Computed values

monoclinic CrFeAs4 (P2/m, monoclinic)
functional: r2SCAN
elastic constant C11: 230 GPa
elastic constant C12: 74.0 GPa
elastic constant C13: 59.8 GPa
elastic constant C22: 159 GPa
elastic constant C23: 32.9 GPa
elastic constant C33: 265 GPa

trigonal Y2NiPt3In2 (P3m1, trigonal)
functional: r2SCAN
imaginary dielectric function ε2 (interband only) at 3 eV: 9.2
imaginary dielectric function ε2 (interband only) at 5 eV: 7.4

tetragonal Nb7Ru (I4/mmm, tetragonal)
functional: r2SCAN
average Bader volume of Nb: 16.8 Å3
average Bader volume of Ru: 20.9 Å3

KPtTeO6 (P312)
functional: r2SCAN
magnetic moment: 0.11 μ_B/atom

monoclinic Ca4CuIn (C2/c, monoclinic)
functional: r2SCAN
Cu 3d electron count per atom (filled states): 9.9
normalized first moment of the occupied Cu 3d projected density of states about EF: -2.92 eV
In 5s electron count per atom (filled states): 1.7
normalized first moment of the occupied In 5s projected density of states about EF: -5.21 eV
In 5p electron count per atom (filled states): 3.7
normalized first moment of the occupied In 5p projected density of states about EF: -1.17 eV

monoclinic praseodymium pentaphosphide (P21/m, monoclinic)
functional: r2SCAN
average Bader volume of Pr: 20.9 Å3
average Bader volume of P: 22.1 Å3

Hf4GeN2 (Cmcm)
functional: r2SCAN
Hf 5d electron count per atom (filled states): 2.8
normalized first moment of the occupied Hf 5d projected density of states about EF: -3.23 eV
Ge 4s electron count per atom (filled states): 1.2
normalized first moment of the occupied Ge 4s projected density of states about EF: -9.88 eV
Ge 4p electron count per atom (filled states): 3.0
normalized first moment of the occupied Ge 4p projected density of states about EF: -3.66 eV

hexagonal LaCuSn (P63/mmc, hexagonal)
functional: r2SCAN
average Bader volume of La: 23.8 Å3
average Bader volume of Cu: 19.7 Å3
average Bader volume of Sn: 32.0 Å3

orthorhombic La2Zn5In3 (Ibam, orthorhombic)
functional: r2SCAN
plasma frequency: 4.00 eV
root mean square (RMS) electron velocity on the Fermi surface: 6.58 ×10⁵ m/s
resistivity–mean free path product (ρλ): 21.7 ×10⁻¹⁶ Ω m²
lowest free-carrier plasma energy: 3.71 eV
maximum plasma frequency: 4.28 eV
figure of merit ρλ along the optimal transport axis: 19.3 ×10⁻¹⁶ Ω m²

tetragonal TiCu3Zn4 (P4/mmm, tetragonal)
functional: r2SCAN
shear modulus: 51.4 GPa
modulus of elasticity in tension: 135 GPa
ν: 0.32
D_calc: 7.83 g/cc
bulk modulus (K): 123 GPa
universal anisotropy: 2.8

tetragonal Pr6Fe13Hg (I4/mcm, tetragonal)
functional: r2SCAN
NN Fe–Fe separation: 2.44 Å
nearest-neighbour bond length d(Pr–Fe): 3.08 Å
nearest-neighbour bond length d(Pr–Hg): 3.36 Å

Tl2Ba3SrCu2HgO10 (I4mm)
functional: r²SCAN+U
mean atomic volume: 16.6 Å^3/atom

tetragonal Pd9ZnIn2 (P4/mmm, tetragonal)
functional: r2SCAN
NN Pd–Pd separation: 2.72 Å
nearest-neighbour bond length d(Pd–Zn): 2.72 Å
nearest-neighbour bond length d(Pd–In): 2.82 Å

orthorhombic Ag2SnGeS4 (Pmn21, orthorhombic)
functional: r²SCAN shifted to the HSE06 gap
theoretical E_onset − Eg: 0.24 eV
photon energy at which the direct absorption coefficient reaches 10 μm⁻¹: 2.47 eV
optical absorption coefficient for vertical transitions at a wavelength of 589 nm: 0.00 per μm
theoretical maximum power conversion efficiency of a 0.5 μm thick solar cell from direct absorption: 12.3 %

cubic iron digermanide (Fm-3m, cubic)
functional: r2SCAN
g(EF): 0.53 per eV per atom

trigonal KBaGaF6 (P312, trigonal)
functional: HSE06
theoretical Eg: 8.17 eV

C5H13N3O4S (P-1)
functional: r²SCAN+rVV10 shifted to the HSE06 gap
refractive index at 589 nm for light polarized at 10° to a: 1.53
refractive index at 589 nm approximately along c*: 1.83
refractive index n at 30° from [010] (λ = 589 nm): 1.89

monoclinic SrZrV2O8 (C2/m, monoclinic)
functional: r2SCAN
energy spacing of the two uppermost valence bands: 0.06 eV

Ba3Pt7Au2 (R-3m)
functional: r2SCAN
mean Bader effective charge QB of Ba: 1.31 e
mean Bader effective charge QB of Pt: -0.49 e
mean Bader effective charge QB of Au: -0.23 e

rhombohedral Co3Sn2 (R-3m, rhombohedral)
functional: r2SCAN
(ρλ)_max (worst transport axis): 18.4 ×10⁻¹⁶ Ω m²
degree of transport spin polarisation: 76 %

monoclinic Ca2AlGeP (P21/m, monoclinic)
functional: r²SCAN shifted to the HSE06 gap
theoretical E_onset − Eg: 0.80 eV
photon energy at which the direct absorption coefficient reaches 10 μm⁻¹: 1.86 eV
optical absorption coefficient for vertical transitions at a wavelength of 589 nm: 22 per μm
theoretical maximum power conversion efficiency of a 0.5 μm thick solar cell from direct absorption: 7.9 %

triclinic C9H14EuN3O10S3 (P-1, triclinic)
functional: r²SCAN+rVV10
N 2p electron count per atom (filled states): 3.6
occupied N 2p band centre relative to the VBM: -3.56 eV
H 1s electron count per atom (filled states): 0.5
occupied H 1s band centre relative to the VBM: -5.96 eV
Eu 5d electron count per atom (filled states): 1.1
occupied Eu 5d band centre relative to the VBM: -4.17 eV

KCeSe2 (R-3m)
functional: HSE06
theoretical Eg: 2.94 eV

monoclinic Tl3NdEr2S6 (C2/m, monoclinic)
functional: r²SCAN+rVV10
effective mass of holes along c*: 0.20 m₀
hole effective mass along the a axis: 0.58 m₀
b-axis hole mass mh,b: 0.58 m₀